First-principles data

compound  case  method  remark  log10[uptake rate on Cu(111) / uptake rate on SiOCH] at 150 °C
bare Cu(111) versus methylated amorphous SiO2 (SiOCH model) with 2.8 Si-CH3 per nm² and 1.4 OH per nm²  initial uptake of bis(cyclopentadienyl)cobalt after the inhibitor acetylacetone (enol) (100 Pa; a full layer wherever it stays), p_precursor = 10 Pa  transition-state theory on r²SCAN+rVV10 (no better than guessing on published processes)  this method missed its lab check on sticking probabilities; first steps on ideal surfaces, not a film's selectivity; one patch of a glass that a learned potential made; the slab may have a lower form; this approach missed its lab check on selectivity; uptake on Cu(111) is rough  -1.0